DFT results

- orthorhombic Pb2ZnSSe2 [Imm2]: HLE16 conduction-band effective mass 0.35 mₑ
- AgH2N [P-421m]: r²SCAN+rVV10 (remark: doubtful: the gap is so narrow that the bands may be inverted) conduction-band effective mass 0.16 mₑ
- tetragonal AgGeSeF [P4/nmm]: LDA conduction-band effective mass 0.57 mₑ
- tetragonal ordered Ga2SnTe0.5S0.5 [I-4]: r2SCAN (remark: doubtful: the gap is so narrow that the bands may be inverted) conduction-band effective mass 0.03 mₑ
- tetragonal AgBS2 [I-42d]: PBEsol conduction-band effective mass 0.37 mₑ
- RbIBr2 [R-3m]: HSE06 conduction-band effective mass 0.77 mₑ
- rhombohedral ordered Cd0.25Zn0.75S0.75Se0.25 [R3m]: PBEsol conduction-band effective mass 0.14 mₑ
- monoclinic Sr2TaNbO7 [Cm]: PBEsol (remark: doubtful) conduction-band effective mass 2.14 mₑ